{"compound": "cyclo[CH(O)CHCH2CH2CHCH]* + * → cyclo[CH(O)CHCHCH2CHCH]* + H* over Ir(100)", "method": "rev-vdW-DF2", "remark": "this method missed its lab check", "forward activation barrier from the adsorbed reactant [eV]": 0.38}
{"compound": "amorphous InGaZnO4 generated with a cooling rate of 3 K/ps", "system": "Ga atom (bonded to 5 O; 2.60 Å from the defect) at interstitial H (charge +1; as a hydroxyl; nearest metals Ga at 2.3 Å, Ga at 2.6 Å, In at 2.8 Å, Zn at 2.9 Å and In at 3.0 Å)", "method": "DFT-r2SCAN", "remark": "such values missed their lab check; a learned potential made the glass; includes a lasting rearrangement of the glass; the sign means little, as η is near 1", "gallium-71 quadrupolar coupling C_Q [MHz]": 5.8, "quadrupole asymmetry parameter η": 0.92}
{"compound": "hydroxylated m-HfO2(-111) with 2.3 terminal and 2.3 bridging OH groups per nm²", "system": "band of the bend of OH bonded to Hf and Ru (mixed with the antisymmetric Ru-C stretch of CH bonded to two C and Ru; the lower in wavenumber of 2 such; one mode per cell) at the reacting site after the step O-H* + Ru(EtCp)(dmpd) → O-Ru(EtCp)* + Hdmpd (dmpd = 2,4-dimethylpentadienyl), 1.3 nm² cell", "method": "rev-vdW-DF2", "remark": "such values missed their lab check in r2SCAN+rVV10; the product may have lower forms", "ν̃_harm [cm⁻¹]": 380}
{"compound": "gas-phase dissociative ionization e⁻ + InMe2(NC4H8) → InMe(NC4H8)⁺ + CH3 + 2 e⁻", "system": "ligand: pyrrolidino", "method": "CCSD(T)//ωB97X-D3(BJ)", "remark": "not checked against measurements", "0 K thermochemical threshold energy [eV]": 8.79}
{"compound": "AbC BcA-stacked SnSSe/ZrSe2 heterobilayer with SnSSe on top, ordered S-Sn-Se from the bottom", "system": "sites lettered from the bottom, anions in capitals, strained to a common lattice", "method": "optB86b-vdW", "remark": "not checked against measurements; rough, as the gap is nearly or fully closed", "energy of the valence band top measured from the vacuum level above [eV]": -5.481, "conduction band minimum relative to the top vacuum level [eV]": -5.336}
{"compound": "galena (PbS)", "space_group": "Fm-3m", "system": "interstitial Pt", "method": "r2SCAN+rVV10", "shortest Pt–S separation, defect charge 0 [angstrom]": 2.31}
{"compound": "Ta-doped Zn2SnO4 (P4122), 25% Ta_Sn, 3.1×10²¹ cm⁻³", "system": "periodic array of neutral dopants, at the undoped r2SCAN lattice, no spin-orbit coupling", "method": "DFT-r2SCAN", "remark": "not checked against measurements", "penetration of the Fermi level into the rigid conduction band of the undoped host filled with as many electrons [eV]": 1.912, "Fermi-level DOS of the undoped crystal in the rigid-band approximation (RBA) at the same electron density n [per eV per cm³]": 3.6e+21}
{"compound": "amorphous In-Ga oxide (In:Ga = 1:1)", "system": "O atom (bonded to 1 In and 2 Ga; 3.73 Å from the defect) at an O vacancy (charge 0; the missing O was bonded to 1 In and 2 Ga; nearest metals In at 1.5 Å, Ga at 1.8 Å, Ga at 2.5 Å, Ga at 3.0 Å and Ga at 3.6 Å)", "method": "DFT-r2SCAN", "remark": "such values missed their lab check; a learned potential made the glass", "¹⁷O C_Q [MHz]": 4.52, "quadrupole asymmetry parameter η": 0.40}
{"compound": "TiN(100) clean surface", "system": "reaction WF5* → WF4* + F* (further dissociation; following WF6 → WF5* + F*; the grafted W is bonded to one N of the surface), 1.16 nm² cell", "method": "rev-vdW-DF2//r2SCAN+rVV10", "remark": "not checked against measurements; its electronic state is in doubt", "reaction energy, E(products) − E(reactants) [eV]": 0.46, "E_rxn to the product, at the best site located [eV]": 0.37}
{"compound": "Sc,V-codoped polar orthorhombic HfO2 (Pca2₁) with 6.25% Sc and 6.25% V on the cation sites", "system": "stress-free, one quasi-random Hf28Sc2V2O64 cell, single domain, axis 1 the long one and 3 along the polarization as counted from fluorite", "method": "DFT (LDA)", "remark": "not checked against measurements", "piezoelectric constant e33 [C/m²]": -1.78, "piezoelectric constant e31 [C/m²]": -2.27, "piezoelectric constant e32 [C/m²]": -1.80, "piezoelectric constant e15 [C/m²]": -0.35, "piezoelectric constant e24 [C/m²]": 0.91}
{"compound": "intermediate of the gas-phase ligand exchange Nb(N(CH3)2)5 + AlH(CH3)2 → NbH(N(CH3)2)4 + Al(N(CH3)2)(CH3)2", "system": "singlet, with both the old and the new bonds", "method": "ωB97X-D3(BJ)", "entropy difference ΔS vs. free reactants (298 K, 1 bar) [J/(mol K)]": -214.4, "d(Nb–Al) of the additional bond between the reactants [angstrom]": 2.93, "Nb-Al Mayer bond order (extra bond between the reactants)": 0.13, "Hirshfeld fragment charge (first reactant) [e]": 0.19}
{"compound": "the aqueous equilibrium [Cd(C2H5O7P2)(H2O)4]⁻ ⇌ [Cd(C2H4O7P2)(H2O)4]²⁻ + H⁺", "system": "ligand, in any protonation state: 1-hydroxyethane-1,1-diphosphonate", "method": "ωB97M-V/SMD//B3LYP-D4 with 12 explicit outer waters", "remark": "this method missed its lab check; the method's mean absolute error on like measurements is 1.6 log units", "acid dissociation exponent at 25 °C": 7.8, "standard reaction Gibbs energy at 25 °C [kJ mol⁻¹]": 44.6}
{"compound": "Aurivillius-phase Ta2Bi2SrO9", "space_group": "#36", "system": "substitutional Ir impurity at the Ta site", "method": "DFT-HSE06", "remark": "spin-orbit coupling matters here, and is left out; less sure for a partly filled d or f shell; the host's gap is unsure", "(0/+) CTL above the VBM [eV]": 1.18, "(0/+) CTL below the CBM [eV]": 2.58, "(-/0) CTL above the VBM [eV]": 1.99, "(-/0) CTL below the CBM [eV]": 1.77, "(2-/-) CTL above the VBM [eV]": 2.28, "(2-/-) CTL below the CBM [eV]": 1.48}
{"compound": "gaseous AcOMe", "system": "name: methyl acetate", "method": "binary-encounter-Bethe (BEB) theory on G0W0 levels//ωB97X-D3(BJ)", "remark": "not checked against measurements", "total electron impact ionisation cross-section at 100 eV [Å²]": 10.7, "total electron impact ionisation cross-section at 200 eV [Å²]": 8.88, "total electron impact ionisation cross-section at 500 eV [Å²]": 5.40, "total electron impact ionisation cross-section at 1000 eV [Å²]": 3.32}
{"compound": "additional H atom in a-Ru80P20", "system": "in one cell, at the most stable site, with nearby atoms Ru 1.74, Ru 1.83, Ru 2.11 Å away, without zero-point energy", "method": "PBEsol on rescaled r2SCAN geometries", "remark": "the same calculation in r2SCAN missed its lab check on diffusion barriers; a learned potential made the glass", "absorption energy per atom at the most stable site relative to H2 gas [eV]": -0.30}
{"compound": "SiH3CH3 adsorbed on Ni/Si-terminated NiSi(111) precovered with 1.9 dmap per nm²", "system": "1.54 nm² cell, dmap: 1-dimethylamino-2-propoxide", "method": "RPBE//rev-vdW-DF2", "remark": "the same calculation in rev-vdW-DF2 missed its lab check on clean surfaces; an adsorbed state may be short-lived; the layer has a lower arrangement that the search missed; the clean surface's cell may differ in width", "change in adsorption energy relative to the clean surface (positive = weaker binding) [eV]": 0.13}
{"compound": "bare Ge(001) slab with the (2×1) reconstruction", "system": "band of the Ge-B stretch of BH2 bonded to two Ge (mixed with the skeletal bend at GeH bonded to B and two Ge; the higher in wavenumber of 2 such; one mode per cell) at the reacting site after the step BH3(g) → BH2* + H* (at the two atoms of one dimer (bare Ge and bare Ge)), 2.6 nm² cell", "method": "DFT-PBEsol", "remark": "not checked against measurements; other bonds also changed, which the equation doesn't show; the product may have lower forms", "IR intensity per cell from the dynamic dipole normal to the surface [km/mol]": 0.9}
{"compound": "vacant oxygen site near the boundary between (001)-oriented SnO and its amorphous Al2O3 overlayer", "system": "2.7 Å into the amorphous Al2O3 from interface 1, total charge +1, reaction: H in the O vacancy → the vacancy + H on a nearby anion", "method": "HISS + transition-state theory with a kT/h prefactor", "remark": "one path at one site in one model; an end point may not be fully relaxed; not checked against measurements", "log10(kf/s⁻¹) with zero-point energy correction at 125 °C": -17.4, "log10(kf/s⁻¹) with zero-point energy correction at 400 °C": -4.8}
{"compound": "hexagonal InN", "system": "substitutional H impurity at the N site, charge +2", "method": "PBEsol (partly with r2SCAN force constants) + T-matrix", "remark": "not checked against measurements; the defect's scattering is probably a little low; a charged defect's resonance can depend on the cell's size; the host's gap nearly or wholly closes in this functional; rough, as an atom is too loosely held to be harmonic", "lowest phonon resonance frequency (sharp or broad resonance) in the scattering phase shifts [THz]": 1.4}
{"compound": "periclase (MgO)", "system": "defect pair of a substitutional B impurity at the Mg site and a missing O atom, charge +2, spin 1/2, about Cs symmetry, nucleus: B with 3 O at 1.40 Å and 3 Mg at 2.44 to 2.45 Å, part of the defect, 4.87 Å from the atom with the most spin", "method": "r2SCAN on HSE06 geometries", "remark": "in a test radical the isotropic part was over 25% off the all-electron value", "isotropic ¹¹B hyperfine coupling constant [MHz]": -1.09, "¹¹B anisotropic hyperfine constant b (A∥ = a + 2b) [MHz]": 0.67}
{"compound": "CoSi2", "space_group": "#225", "system": "F in an interstitial position, under 1 bar of F2, if no compound forms", "method": "RPBE on rescaled r2SCAN geometries", "remark": "not checked against measurements; beyond the dilute limit, so only a formal value", "log10 of the fluorine solubility (atoms per host atom) at 100 °C": 0.4, "log10 of the fluorine solubility (atoms per host atom) at 400 °C": -1.1, "log10 of the fluorine solubility (atoms per host atom) at 800 °C": -1.7}
{"compound": "bixbyite In2O3", "space_group": "Ia-3", "system": "Mn on In's site, on the In site with 6 O neighbours at a mean 2.18 Å, net spin 3 μB at charge +1 and 4 μB at charge 0, in a metastable form at charge 0", "method": "HISS", "remark": "the carrier changes its orbital on the way; the host also self-traps holes; such barriers missed their lab check, and real ones can be far lower", "classical h⁺ capture barrier (CCD curve crossing, q_initial = 0) [eV]": 0.11, "activation barrier for capture of a hole at charge 0, Marcus model [eV]": 0.05}
{"compound": "F-covered Si0.5Ge0.5(100) surface (2×1, 1 F on each dimer atom)", "system": "etch step (*Ge)(*Si)SiF2 + H(g) → (*Ge)SiHF2 + *Si• (H• breaking the Si-Si back bond; once the site has reacted with 1 F2), at a site with one Si that starts bonded to F at 1.59, F at 1.59, Si at 2.34 and Ge at 2.38 Å, whose 2.34 Å bond breaks, 1.22 nm² cell", "method": "RPBE//r2SCAN+rVV10", "remark": "not checked against measurements; one random arrangement of the alloy", "reaction energy from separated reactants to product [eV]": -1.32}
{"compound": "gas-phase SiF3(hmds) → SiF3 + hmds", "system": "hmds: bis(trimethylsilyl)amido", "method": "PBE0-D3(BJ)//ωB97X-D3(BJ)", "remark": "not checked against measurements", "bond dissociation energy at 0 K [eV]": 5.17}